First-principles data

BaLaCuS2Se (#63) / DFT-r2SCAN / cell length a: 4.189 Å / b: 13.77 Å / lattice constant c: 11.13 Å
C49 zirconium disilicide, Sc_{Zr}, 10% Sc / DFT-r2SCAN / cell length a: 3.693 Å / b: 14.88 Å / lattice constant c: 3.657 Å / average of the 10 shortest interatomic distances from the doping site: 2.806 Å / relative variation of the volume per atom: 0.018 %